Computed values

GGA-PBEsol predicts that GaAlN₂ (R3m, #160) has an atomic volume of 10.9 A^3/atom.